hydroxylated α-Al2O3(0001) with a bridging OH density of 15.3 nm⁻², loss peak (mostly the O-H stretch of OH bonded to two Al; the higher in wavenumber of 2 such) in the infrared difference spectrum (after less before, reacting groups only, field normal to the surface, 20 cm-1 line width) of the step O-H* + RuCp2 → O-Ru(C5H5)* + CpH, lateral cell size 1.4 nm²; r2SCAN+rVV10 (remark: not checked against measurements; the product may have lower forms); per-cell reduction in infrared intensity I_IR, from peak height as a single-line equivalent: 25 km/mol
(001)-oriented monoclinic HfO2 after surface hydroxylation (7.6 × 10¹⁴ OH/cm² in bridging sites), O atom (bonded to C, and to 2 Hf of the surface; accepting an H bond from O) of intact adsorbed CO2, adsorbate coverage of 0.95 per nm²; r2SCAN+rVV10 (remark: a bond of the surface opens); d_O-C: 1.42 Å; shortest O–Hf bond length to the surface: 2.16 Å; largest O(adsorbate)–Hf(surface) bond distance: 2.18 Å; length of the hydrogen bond accepted from oxygen, measured between H and the acceptor: 1.91 Å; height z (z = 0 at the top heavy atom of the adsorbate-free surface): -0.1 Å
magnesium zinc selenide MgZn7Se8 (F-43m), P at an interstitial site (P_i), chemically ordered alloy; r²SCAN (remark: the spin is unsure; a lower state may be missing); number of unpaired electrons in the +1 charge state: 0.0; number of unpaired electrons in the 0 charge state: 1; number of unpaired electrons in the -1 charge state: 0.0; on-site magnetic moment of P in the 0 charge state, integrated over the PAW sphere: 0.20 μB
SiH4 on diazabutadiene-precovered (0.7 iPr-dad nm⁻²) Si-terminated CoSi2(111), 1.49 nm² cell, iPr-dad: 1,4-diisopropyl-1,4-diazabutadiene; r2SCAN+rVV10//rev-vdW-DF2 (remark: the same calculation in rev-vdW-DF2 missed its lab check on clean surfaces; the clean surface's cell may differ in width); ΔE_ads relative to the clean surface (positive = weaker adsorption): -0.05 eV
amorphous In-Ga oxide (In:Ga = 1:2), In atom (neighbours O at 2.04, 2.04, 2.07 and 2.17 Å; nearest metal Ga at 3.10 Å; 4.2 Å from the defect) at an O vacancy holding one H (charge 0; as H on metal; the missing O was bonded to 1 In and 2 Ga; nearest metals Ga at 1.8 Å, In at 2.2 Å, Ga at 2.3 Å, Ga at 3.3 Å and Ga at 3.7 Å); HSE06 on r2SCAN geometries (remark: not checked against measurements; a learned potential made the glass; this method's Ga and In couplings were 30 to 70% too small in two measured radicals; the isotropic part lacks core polarization; this form is never the stable one in HSE06); ¹¹⁵In Fermi contact hyperfine coupling: 56.1 MHz; smallest-magnitude principal value of the ¹¹⁵In hyperfine tensor: 54.9 MHz; ¹¹⁵In HFCC (intermediate-magnitude principal component): 55.0 MHz; strongest principal hyperfine coupling to the indium-115 nucleus: 58.4 MHz
unsupported 6-cation-layer (001) slab cleaved from ferroelectric o-ZrO2 (Pca21), polarization along c, 1 OH⁻ adsorbed on the positive surface and 1 H⁺ on the negative surface per 27 Å² cell; LDA on r2SCAN+rVV10 geometries (remark: not checked against measurements; rough, as the bare film leaves this phase); E_ads per charge pair put on the faces of the bare film by taking up H2O (negative if favourable): -1.479 eV
SiH3CH3* dissociating to SiH2CH3* + H* on Ni/Si-terminated NiSi(111) at 0.6 iPr-dad/nm², 1.54 nm² cell, iPr-dad: 1,4-diisopropyl-1,4-diazabutadiene; harmonic transition-state theory on RPBE//rev-vdW-DF2 (remark: the saddle is mainly another motion than the bond's breaking); log10 of the reverse rate constant in s⁻¹ at 300 °C, per site at unit coverages: 0.2; log10 of the probability of reaction per impinging gas molecule at 300 °C, provided the layer does not block it: -8.1
a-In–Ga–Zn–O with cation ratio In:Ga:Zn = 3:2:1, O atom (bonded to 2 In and 2 Ga at 2.10 to 2.32 Å), quenched, defect-free, sample ID 5; r2SCAN with semicore states (remark: such values missed their lab check; a learned potential made the glass); ¹⁷O NMR quadrupolar coupling parameter C_Q: 2.38 MHz
gas-phase dissociative ionization e⁻ + Ti(SiMe3)(OMe)3 → Ti(SiMe3)(OMe)2⁺ (rearranged) + OCH3 + 2 e⁻; PBE0-D3(BJ)//ωB97X-D3(BJ) (remark: not checked against measurements); thermochemical threshold at 0 K: 10.18 eV
amorphous Ga-Zn-O with Ga:Zn = 1:5, O atom (bonded to 3 Zn; 3.95 Å from the defect) at interstitial H (charge +1; as a hydroxyl; nearest metals Zn at 2.6 Å, Zn at 2.6 Å, Zn at 2.7 Å, Zn at 3.1 Å and Ga at 3.4 Å); r²SCAN (remark: such values missed their lab check; a learned potential made the glass; includes a lasting rearrangement of the glass); ¹⁷O NMR quadrupolar coupling parameter C_Q: 4.83 MHz; quadrupolar asymmetry parameter η_Q: 0.37
clean (2×2) adatom-reconstructed Si(111) surface, with rest atoms, after uptake of 7.8 F atoms/nm², lateral cell area of 1.53 nm²; HSE06//r2SCAN+rVV10 (remark: a rebuilt layer, which a real surface needn't reach; r2SCAN+rVV10 missed its lab check on level shifts); highest occupied state of the slab's upper half relative to the vacuum level: -6.64 eV; conduction band minimum of the slab's upper half relative to vacuum: -5.08 eV
GaP (F-43m) with Se on 1.56% of the P sites (3.9×10²⁰ cm⁻³), periodic array of neutral dopants, at the undoped r2SCAN lattice, no spin-orbit coupling; TASK on r2SCAN geometries (remark: not checked against measurements); n/N_D: 1
gaseous H2S2, name: disulfane; G0W0@ωB97X-D3(BJ)//ωB97X-D3(BJ) (remark: not checked against measurements); ionization energy of occupied level 5, counted from the highest, degenerate levels grouped: 21.3 eV; ionization energy of occupied level 6, counted from the highest, degenerate levels grouped: 25.1 eV
hafnium (Hf) (P63/mmc), Sn on a lattice site (SnHf); r²SCAN; magnetic moment on the Sn atom: 0 μB; relaxation volume: -2.1 Å^3; d_min(Sn-Hf): 3.12 Å
amorphous Ga-Zn oxide (Ga:Zn = 1:1), O atom (bonded to 2 Ga and 1 Zn at 1.80 to 1.94 Å), defect-free, quenched sample 8; r2SCAN with semicore states (remark: such values missed their lab check; a learned potential made the glass); ¹⁷O NMR quadrupolar coupling parameter C_Q: 5.24 MHz
tetragonal strontium titanium oxide (I4/mcm), substitutional Na on the Sr site paired with substitutional Sc on the Ti site (NaSr–ScTi), charge -1, spin 1/2, about C1 symmetry, nucleus: O with 2 Ti at 2.05 to 2.07 Å, 1 Na at 2.74 Å and 2 Sr at 2.74 to 2.81 Å, with the most spin; PBEsol on HSE06 geometries (remark: this charge is never the stable one; some of the distortion may be the host's own); ¹⁷O Fermi contact term: -17.9 MHz; uniaxial hyperfine constant b of the oxygen-17 nucleus (A∥ = a + 2b): -66.9 MHz; ¹⁷O quadrupole coupling constant: -6.61 MHz; N↑ − N↓ in the atom's Voronoi cell: 0.453 electrons